* reaction dmap* → CH3N(CH3)CH2C(CH3)O* + H* on Ni-terminated δ-Ni2Si(100) (axes b < a < c), dmap: 1-dimethylamino-2-propoxide: RPBE//rev-vdW-DF2 forward barrier Ea,fwd, referenced to the adsorbed reactant 1.19 eV
* the reaction Rh(PF3)2* → Rh(PF3)* + PF3* on Si-terminated MnP-type RhSi(011) (axes b < a < c): r2SCAN+rVV10//rev-vdW-DF2 (remark: the same calculation in rev-vdW-DF2 missed its lab check) forward barrier Ea,fwd, referenced to the adsorbed reactant 1.55 eV
* the reaction (EtCp)* → cyclo[C(CHCH3)CHCHCHCH]* + H* on Rh(211): r2SCAN+rVV10//rev-vdW-DF2 (remark: the same calculation in rev-vdW-DF2 missed its lab check; the slab's lower magnetic state isn't used) forward barrier Ea,fwd, referenced to the adsorbed reactant 0.31 eV
* CHOH* → HCO* + H* on Mo(111): r2SCAN+rVV10//rev-vdW-DF2 (remark: the same calculation in rev-vdW-DF2 missed its lab check) forward barrier Ea,fwd, referenced to the adsorbed reactant 0.43 eV